AlBiCo₂Ta₂ in #122 by HSE06 → formation energy -0.06 eV per atom
RhNi5Cu4 in P4/mmm by PET-OMat-S (machine-learned potential) → formation energy 0.04 eV per atom
CoGeOS in #129 by rev-vdW-DF2 → formation energy -0.63 eV per atom
MoNb₂Ta in #225 by SevenNet-l3i5 (machine-learned potential) → formation energy -0.06 eV per atom
CoIn₂Mg₂PdZr₂ in #115 by r2SCAN → formation energy -0.26 eV per atom
NaVCoP2 in I-4m2 by PBEsol → formation energy -0.56 eV per atom
CdCl₂Ge₂O₂ in #12 by rev-vdW-DF2 → formation energy -1.21 eV per atom
Au₇Pt in #139 by LDA (remark: doubtful: it includes the strain energy of another functional's geometry) → formation energy 0.03 eV per atom
RbAlAsH in P63mc by PBEsol → formation energy -0.44 eV per atom
AlCoCu₂O₄ in #164 by RPA@r2SCAN → formation energy -1.70 eV per atom
Br₆Rb₃Sb in #225 by PBEsol → formation energy -1.39 eV per atom
Ga₃Zr₂ in #63 by PBEsol → formation energy -0.61 eV per atom